DFT results

crystal	symmetry	case	functional	remark	E_f [eV]
tetragonal GaNiV	#107	neutral Ni antisite on the vanadium site (Ni_V), supercell size: 27 atoms, reference: pure elements	r2SCAN+rVV10	-	0.60
Ca2AgIn5	I4/mmm	neutral H interstitial, 32-atom cell, from the pure elements	PET-OMat-S (machine-learned potential)	-	0.09
orthorhombic ScY3O6	#36	neutral Y antisite on the Sc site (Y_Sc), supercell size: 40 atoms, reference: pure elements	DFT-HSE06	-	0.52
CuAlGe	F-43m	neutral Cu-on-Ge antisite, 24-atom cell, from the pure elements	DFT-r2SCAN	-	0.12
CdSn5Te6	C2/m	neutral H interstitial, 36-atom cell, from the pure elements	DFT-PBEsol	-	0.96
orthorhombic InMgBr3	#62	neutral Mg vacancy defect (Vac_Mg), supercell size: 40 atoms, reference: pure elements	AM05	doubtful: it includes the strain energy of another functional's geometry	3.11
orthorhombic Al4As3Sb	#24	neutral H in an interstitial position (H_i), supercell size: 32 atoms, reference: pure elements	DFT-r2SCAN	doubtful	2.01
tetragonal AlPdPt2	#127	neutral Pd vacancy defect (Vac_Pd), supercell size: 32 atoms, reference: pure elements	r2SCAN+SOC	doubtful: it includes the strain energy of another functional's geometry	1.42